DFT results

Task: estimate the r2SCAN meta-GGA result for Zr8C3N5 in P1.
Answer: density of electronic states g(E) within roughly 0.4 eV on either side of the Fermi level 0.254 states/eV per atom

Task: estimate the DFT (PBE) result for a Cd-for-Cu substitution (Cd_{Cu}) in Cu2NiTi3S8 in R-3m (1 out of 4).
Answer: density of electronic states g(E) within roughly 0.4 eV on either side of the Fermi level 0.431 states/eV per atom, spin polarisation near the Fermi level 6.73 %, net magnetic moment of the simulation cell (spin only) 3.264 Bohr magnetons and largest local magnetic moment (spin contribution) 0.897 Bohr magnetons

Task: estimate the DFT-LDA result for ZrTi4N5 in I4/m.
Answer: density of electronic states g(E) within roughly 0.4 eV on either side of the Fermi level 0.416 states/eV per atom

Task: estimate the r2SCAN+D3(BJ) result for ThB2C in R-3m.
Answer: density of electronic states g(E) within roughly 0.4 eV on either side of the Fermi level 0.218 states/eV per atom